C32H30Si2 (space group P-1)
functional: r2SCAN+rVV10
elastic constant (C24): 1.5 GPa
elastic constant (C25): -0.9 GPa
elastic constant (C26): -2.3 GPa
elastic constant (C34): 3.9 GPa
elastic constant (C35): 3.2 GPa
elastic constant (C36): 3.3 GPa

Ir3Pr2Ge5 (space group Ibam, No. 72)
functional: r²SCAN
interband ε2 (3 eV): 14
interband ε2 (5 eV): 11